DFT results

Q: What does PBEsol give for Hf₂SnAs₃ in P4̄m2, tetragonal?
A: The resistivity at 300 K is 32.3 μΩ cm.

Task: estimate the PET-OMAD-S (machine-learned potential) result for Cd₅PbSe₆ in C2/m, monoclinic.
Answer: formation energy -0.48 eV/atom

Task: estimate the PBEsol result for Sc₂PdCuAl₄ in Amm2, orthorhombic.
Answer: formation energy -0.64 eV/atom

Q: What does PBEsol give for Rb₂NaRhF₆ in Fm3̄m, cubic?
A: The calculated band gap is 1.91 eV.

Task: estimate the HSE06 result for Mg₂Mn₂S₃Se in R3m, rhombohedral (remark: not the ground state).
Answer: lowest optical phonon at the zone centre (negative if imaginary) 42.41 cm⁻¹

Q: What does PBEsol give for Mg₂AlBiO₆ in R3, rhombohedral?
A: The formation energy is -2.20 eV/atom.

Task: estimate the WC result for Y₂CuIn in Fm3̄m, cubic (remark: without LO-TO splitting).
Answer: highest zone-center phonon 154 cm-1

Task: estimate the PET-MAD-S 1.6 (machine-learned potential) result for Mg₄LaGa₃ in P4/mmm, tetragonal (remark: without LO-TO splitting).
Answer: highest zone-center phonon 266 cm-1